crystal, space group, case, theory, remark, result
Na9Sn4, Cmcm, +2% (001) biaxial strain, PET-MAD-S 1.6 (machine-learned potential), -, strain energy Es 3.666 meV/atom; average in-plane stress (tensile positive) 1.002 GPa
AgZn3, P-6m2, +2.4% biaxial strain in the (0001) plane, DFT (PBE), -, volume 16.1 Å³ per atom
Cs2PbGeI6, Fm-3m, -, DFT (PBEsol), -, volume 44.1 Å³ per atom
PbSnTi2O6, P4/mmm, -, DFT (PBEsol), without LO-TO splitting, maximum zone-center phonon frequency (no LO-TO splitting) 710 cm-1
ordered MnSe0.5Te0.5, Cm, +1% (010) biaxial strain, DFT (PBEsol), -, first-shell Te bond distance (max.) 2.679 Å; out-of-plane strain normal to (010) -1.001 %
V4Al2CO, P-3m1, -, MACE-MPA-0 (machine-learned potential), -, minimum optical phonon frequency ω_min at the Γ point (imaginary modes negative) 103.2 cm-1
MnSe2O6, P2_1/c, -1.5% axial strain in the [001] direction, r2SCAN meta-GGA, -, theoretical band gap 2.09 eV
NiMn, P4/mmm, -, DFT-LDA, -, net spin moment 0.00 μB/atom